DFT results

formula; case; functional; remark; work function Φ of the adsorbate/substrate system [eV]
bare Cu(111) slab; adsorbed product of the step AlCl3 → AlCl2* + Cl*, at a coverage of 1.14/nm²; r2SCAN on r2SCAN+rVV10 geometries; the product may have lower forms; 5.45